Compound	Symmetry	Functional	Lowest zone-center optical phonon frequency (negative if imaginary) [cm-1]
Zn4CdTe5	#82	bond-order (force field)	76.29